Calculated properties

ωB97X-D3(BJ) gives the transition state for gas-phase ligand exchange between MoO$_2$I$_2$ and TiCl$_4$ to give MoO$_2$ClI and TiCl$_3$I (step 1 of 2 on the singlet surface) a Mo–I distance (bond broken in the reaction) of 2.63 Å, a MBO(Mo–I) for the bond broken during the reaction of 0.94, a Ti–Cl distance (bond broken in the reaction) of 2.24 Å, a MBO(Ti–Cl) for the bond broken during the reaction of 0.93, a r_Mo–Cl (bond formed during the reaction) of 2.97 Å and a Mayer bond order of the new Mo–Cl bond made by the reaction of 0.25.